adsorbed HfCl4 on bare Al(111), coverage 0.91 per nm², intact / rev-vdW-DF2 / closest bonding distance of adsorbate Hf to surface Al 2.88 angstrom
HfCl4 on unpassivated RuAl(110), coverage 1.00 per nm², intact / vdW-DF2 (remark: at best metastable, as a reacted form is lower in r2SCAN+rVV10) / closest bonding distance of adsorbate Hf to surface Al 2.67 angstrom